First-principles data

The O$_\text{C}$–V$_\text{Si}$ pair in 3C-carborundum (F$\bar{4}$3m) (3C polytype, charge -1, spin 1/2, about Cs symmetry, nucleus: C with 4 Si at 1.88 to 1.91 Å, 2.94 Å from the atom with the most spin, mean of 2 alike) was studied in DD-PBE0 on HSE06 geometries, where its carbon-13 contact hyperfine coupling equals 15.9 MHz, its dipolar ¹³C hyperfine coupling constant T (A∥ = a$_{iso}$ + 2T) equals 3.83 MHz and its Voronoi spin population of the atom equals 0.035 electrons.